Calculations on gaseous ZrHF (name: fluorohydridozirconium) with ωB97M-V without VV10//ωB97X-D3(BJ) yield a dipole moment of 2.61 D.
With r2SCAN meta-GGA, we obtain for an O atom (bonded to 3 In and 1 Ga; 2.87 Å from the defect) at interstitial H (charge -1; as a hydroxyl; nearest metals In at 2.7 Å, In at 2.7 Å, In at 2.7 Å, Ga at 2.8 Å and In at 3.2 Å) in amorphous In-Ga oxide (In:Ga = 3:1) (remark: such values missed their lab check; a learned potential made the glass; metals trap two of the electrons, and in HSE06 such forms are almost never as stable as charge +1; includes a lasting rearrangement of the glass) a ¹⁷O quadrupolar coupling constant C_Q of 3.39 MHz and an electric-field-gradient (EFG) asymmetry η of 0.56.
With r2SCAN meta-GGA, we obtain for the Ru adatom on the Al-terminated RuAl(111) surface (CsCl structure) (most stable termination, unreconstructed) (remark: not checked against measurements; uses lower magnetic states in which it wasn't relaxed; this ideal face wouldn't be stable in equilibrium) a Vineyard prefactor of 3.8 THz and a magnitude of the imaginary frequency along the reaction coordinate at the barrier top of 2.0 THz.
With DFT-LDA, we obtain for an antiparallel SnS2 homobilayer with the stacking sequence AbC AcB (stacking listed bottom to top, anions in uppercase, under an out-of-plane electric field D/ε0, positive pointing up, fixed atomic positions, step = top minus bottom vacuum potential, excluding the drop of the applied field itself) (remark: not checked against measurements) a Δφ (D/ε0 = -2 V/nm) of -1927.7 mV, a Δφ (D/ε0 = -1 V/nm) of -950.6 mV, a Δφ (D/ε0 = -0.4 V/nm) of -364.5 mV, a Δφ (D/ε0 = 0 V/nm) of 26.3 mV, a Δφ (D/ε0 = 0.4 V/nm) of 417.2 mV and a Δφ (D/ε0 = 1 V/nm) of 1003.3 mV.
Calculations on an ordered monolayer of the carboxylic acid C12H24O3 (R-COOH → RCOO* + H*, R = 11-hydroxyundecyl, H* on a surface anion) on WO3(001) (monoclinic, clean surface) (areal density 3.69 nm⁻², 2-molecule supercell) with r²SCAN+rVV10 on rev-vdW-DF2 geometries (remark: not checked against measurements; protons moved, so the layer isn't quite the equation's product) yield an energy of reaction per attached molecule starting from the unfunctionalised substrate and the gas (negative if downhill) of -2.32 eV.
Calculations on O on N's site next to a vacancy of N in Si2N2O (Cmc21) (charge -1, spin 1/2, about C1 symmetry, nucleus: N with 3 Si at 1.69 to 1.88 Å, 1.88 Å from the atom with the most spin) with r²SCAN on HSE06 geometries yield a ¹⁴N quadrupole coupling constant e²qQ/h of -1.98 MHz and a Voronoi spin population of the atom of 0.075 electrons.
Calculations on the initial uptake of (1-ethyl-1,4-cyclohexadiene)(ethylbenzene)ruthenium after the inhibitor butanal (100 Pa; a layer with a one-molecule gap in each cell wherever it stays) on bare TiN(100) versus amorphous Si3N4 with 4.3 NH2 and 4.3 NH per nm² (precursor at 10 Pa) with transition-state theory on r²SCAN+rVV10 (no better than guessing on published processes) (remark: this method missed its lab check on sticking probabilities; first steps on ideal surfaces, not a film's selectivity; one patch of a glass that a learned potential made; the limits are for a further step that takes 1 s or no time; the slab has a lower form; this approach missed its lab check on selectivity; uptake on Si3N4 is rough; uptake on TiN(100) is rough) yield a lower bound on log₁₀(r_TiN(100)/r_Si3N4) at 150 °C of -15.2 and an upper limit of the common logarithm of the ratio of the uptake rate on the (100) surface of TiN to that on Si3N4 at 150 °C of -12.9.
Calculations on an O atom (bonded to 1 In, 1 Ga and 1 Zn at 1.89 to 2.05 Å) in amorphous indium gallium zinc oxide with an atomic ratio of In:Ga:Zn = 2:2:1 (pristine, quenched model 8) with r2SCAN meta-GGA (remark: such values missed their lab check; a learned potential made the glass) yield a ¹⁷O quadrupolar coupling constant C_Q of 4.23 MHz and an electric-field-gradient (EFG) asymmetry η of 0.44.